With r²SCAN+rVV10 with HSE06 band edges, we obtain for the tetragonal ScVO₄(101)/cubic Na₂Se(110) heterointerface a valence band offset ΔEv (positive if lower in the substrate) of -2.25 eV and a conduction band offset ΔEc (positive if lower in the substrate) of -1.06 eV.

With r²SCAN+rVV10 with HSE06 band edges, we obtain for the trirutile-type MgTa₂O₆(100)/P-AuBr(001) heterointerface a valence band offset ΔEv (positive if lower in the substrate) of -3.01 eV and a conduction band offset ΔEc (positive if lower in the substrate) of -1.07 eV.